Calculations on tetragonal Ba<sub>2</sub>MgCu<sub>2</sub> (space group P4/mbm, tetragonal) with r2SCAN yield an average DOS within approximately ±0.4 eV of the Fermi level of 0.672 states/eV per atom.

With r2SCAN, we obtain for the (10-10) surface of SrNiSi2 (space group R-3m) (5.6 Å film) a surface energy γ of 1.3 J/m².

Calculations on a neutral Sn vacancy in ZnSn4 (space group C2/c) (30-atom cell) with optPBE-vdW yield an average DOS within approximately ±0.4 eV of the Fermi level of 0.480 states/eV per atom.

With r2SCAN, we obtain for Pt4Cu3Al (space group C2/m) a formation energy per atom of -0.5 eV/atom.

Calculations on P substituting for O (next to 2 Sc and 2 Y) in YSc2O4 (space group Cmcm) (1 in 24) with SOGGA yield an average DOS within approximately ±0.4 eV of the Fermi level of 0.203 states/eV per atom.

Calculations on tetragonal ordered Zr<sub>0.25</sub>Ti<sub>0.75</sub>N (space group I4/mmm, tetragonal) with HSE06 yield an average DOS within approximately ±0.4 eV of the Fermi level of 0.343 states/eV per atom.

Calculations on the neutral point defect V<sub>Mo</sub> in triclinic Ti<sub>5</sub>Mo (space group P-1, triclinic) (36 atoms per supercell) with HSE06 yield an average DOS within approximately ±0.4 eV of the Fermi level of 0.813 states/eV per atom.

With PBEsol, we obtain for the neutral point defect N<sub>i</sub> in hexagonal Sc<sub>2</sub>SnN (space group P6<sub>3</sub>/mmc, hexagonal) (32-atom host supercell, chemical potentials taken from the elemental phases) an E<sub>form</sub> of 0.1 eV.